Calculations on W<sub>5</sub>MoNb (space group #8) (biaxial ε<sub>∥</sub> = +1.5%, (001) plane) with GGA-PBEsol (remark: doubtful: it relaxed to a cell whose proportions differ from the given one's by over 8%) yield a density of electronic states g(E) within roughly 0.2 eV on either side of the Fermi level of 0.421 states/eV per atom, an energy relative to the unstrained structure of 10.13 meV per atom and an average in-plane stress (tensile positive) of 7.095 GPa. With OFR2, we obtain for NiZr<sub>3</sub> (space group #223) a density of electronic states g(E) within roughly 0.2 eV on either side of the Fermi level of 1.272 states/eV per atom.